Computed values

formula  symmetry  case  functional  remark  result
strontium monosilicide (SrSi)  Cmcm, No. 63  (100)-oriented surface, thickness t = 4.7 Å  PET-MAD-S 1.6 (machine-learned potential)  -  surface energy 0.89 J/m^2
ZrTiN(010) surface  Cmmm, No. 65  thickness t = 11.5 Å  DFT-LDA  doubtful: it includes the strain energy of another functional's geometry  surface energy 2.81 J/m^2
Ni2Cu3(001) surface  C2/m, No. 12  thickness t = 8.0 Å  MEAM (force field)  -  surface energy 1.83 J/m^2
europium digermanide (EuGe2)  P6/mmm, No. 191  (11-20)-oriented surface, thickness t = 8.8 Å  DFT (PBE)  doubtful  density of states within about 0.2 eV of the Fermi energy 1.041 states/eV per atom; spin polarization near EF 59.17 %
Ga2AlP2As(11-20) surface  P3m1, No. 156  thickness t = 9.8 Å  DFT (PBEsol)  -  calculated smallest direct gap 1.093 eV
CoNiAl2(010) surface  Pmc21, No. 26  thickness t = 14.8 Å  DFT (PBEsol)  -  work function φ 4.31 eV
Mn2CoNi  P4/mmm, No. 123  -  PW91  -  density of states within about 0.2 eV of the Fermi energy 0.743 states/eV per atom; Fermi velocity averaged over the Fermi surface 2.663 10⁵ m/s; spin polarization near EF 44.96 %; highest spin magnetic moment among all atomic sites 3.180 μ_B
strontium titanium trioxide (SrTiO3)  Pm, No. 6  Bi substituting for Ti (Bi_Ti), 1-in-6 replacement  DFT (PBE)  -  net spin magnetisation per cell 0.999 μ_B; highest spin magnetic moment among all atomic sites 0.199 μ_B